DFT results

| Formula | Space group | Theory | Mean distance from Be to its 4 nearest neighbours [Å] |
|---|---|---|---|
| Hg2Be3Se3Te2 | Cm | DFT-r2SCAN | 2.369 |